Crystal, Space group, Theory, Remark, Result
α-pentatantalum trisilicide(321) surface, -, DFT-r2SCAN, -, vacuum work function 4.29 eV
rhombohedral YCr(BO3)2, "R-3, #148", Boltzmann equation in r²SCAN, -, "Wigner coherence term as a fraction of the total lattice thermal conductivity at room temperature (r2SCAN, Boltzmann transport) 2.53 %; mean relative phonon linewidth at room temperature (BTE, r2SCAN) 1.16 %"
tetradymite-type Sb2Te2Se, "R-3m, #166", r²SCAN+rVV10, -, r2SCAN Boltzmann-transport lattice thermal conductivity κl along the best-conducting direction at room temperature 2.55 W/m·K
rhombohedral Ca4Se3, "R-3m, #166", DFT-r2SCAN, -, "rms group velocity of electrons at the Fermi energy 2.93 10⁵ m/s; plasma frequency for light polarized along a 1.20 eV; ωp,b 1.20 eV; c-axis plasma frequency 0.57 eV"
orthorhombic Sc3TiN4, "Cmmm, #65", DFT-PBEsol, -, rigidity modulus 183 GPa; Young's modulus (Y) 436 GPa
triclinic Lu3CuO6, "P-1, #2", r²SCAN+U, -, "Λ50 (r2SCAN+U phonon BTE, 300 K) 102.3 nm; average κL at room temperature without isotope scattering (r2SCAN+U, phonon BTE) 7.67 W/m·K; four-phonon scattering fraction for heat-carrying modes at room temperature from the Boltzmann transport equation with r2SCAN+U 6.0 %"
trigonal BiMn2O6, "P-31m, #162", r²SCAN+U, -, ΔHf -1.65 eV/atom
orthorhombic Cd3I2, "Fddd, #70", r²SCAN+D4, -, net magnetization 0.00 μB per atom
rhombohedral ZnAlAsSe, "R3m, #160", "AMSET without the carriers' screening of phonons (r²SCAN's bands fitted to HSE06's, with spin-orbit coupling)", -, "polar optical phonon (POP) fraction of intrinsic hole scattering at 900 K 91 %; thermoelectric power factor (PF) anisotropy ratio, best/worst axis, with hole doping optimized for the best axis (AMSET, T = 900 K) 1.4; doping-optimised p-type AMSET power factor along the most favourable axis at 900 K 23.9 μW/(cm K²); AMSET-predicted p-type electrical conductivity at a carrier density of 10¹⁹ cm⁻³ and T = 900 K 19 S/cm; hole mobility at p = 10¹⁹ cm⁻³ and 900 K (AMSET) 12 cm²/Vs"
hexagonal Ta2V3Ge, "P63/mmc, #194", DFT-r2SCAN, -, ΔHf -0.29 eV/atom
hexagonal Sr3Rh(CN)3, "P63/m, #176", phonons at Γ and the response to a field (r²SCAN), -, total (electronic + ionic) dielectric constant passed to AMSET 11.8; effective POP energy 34 meV
monoclinic ZnSb2F8, "C2/m, #12", r²SCAN+rVV10, -, net magnetization 0.00 μB per atom
Cu4MnTe4, C2/m, DFT-r2SCAN, -, D_calc 6.74 g/cm3; energy relative to the most stable decomposition products 48 meV atom⁻¹; cohesive energy 3.25 eV/atom; density of states at the Fermi level 0.43 per eV per atom
monoclinic rubidium ozonide, "P21/c, #14", HSEsol, -, atomic volume 17.6 Å³/atom
orthorhombic SrGd2O4, "Pnma, #62", Boltzmann equation in r²SCAN, without scattering by spins, lattice thermal conductivity anisotropy κ_max/κ_min at room temperature (r2SCAN) 2.44; smallest principal value of the lattice thermal conductivity tensor at room temperature calculated with the r²SCAN functional 2.06 W/m·K; BTE-calculated mean phonon thermal conductivity κph at room temperature using the r²SCAN functional 3.08 W/m·K
orthorhombic Cr5Si, "Cmmm, #65", DFT-r2SCAN, -, atomic volume 12.3 Å³/atom